{"compound": "NiPdGa2", "space_group": "P2_1, monoclinic", "method": "DFT-r2SCAN", "elastic constant (C11) [GPa]": 241, "elastic constant (C12) [GPa]": 112, "elastic constant (C13) [GPa]": 112, "elastic constant (C22) [GPa]": 250, "elastic constant (C23) [GPa]": 112, "elastic constant (C33) [GPa]": 233}
{"compound": "Ba2PtAg2", "space_group": "C2/m, monoclinic", "method": "DFT-r2SCAN", "elastic constant (C11) [GPa]": 51.9, "elastic constant (C12) [GPa]": 29.5, "elastic constant (C13) [GPa]": 25.7, "elastic constant (C22) [GPa]": 56.7, "elastic constant (C23) [GPa]": 31.2, "elastic constant (C33) [GPa]": 51.7}
{"compound": "Ca2Ni3Sn", "space_group": "R-3m, rhombohedral", "method": "DFT-r2SCAN", "elastic constant (C11) [GPa]": 144, "elastic constant (C12) [GPa]": 44.6, "elastic constant (C13) [GPa]": 65.4, "elastic constant (C33) [GPa]": 160, "elastic constant (C44) [GPa]": 26.7, "elastic constant (C14) [GPa]": 6.8}
{"compound": "Sn(BF4)F", "space_group": "Cc, monoclinic", "method": "r²SCAN+rVV10", "elastic constant (C11) [GPa]": 74.1, "elastic constant (C12) [GPa]": 16.4, "elastic constant (C13) [GPa]": 18.4, "elastic constant (C22) [GPa]": 22.8, "elastic constant (C23) [GPa]": 12.3, "elastic constant (C33) [GPa]": 23.1}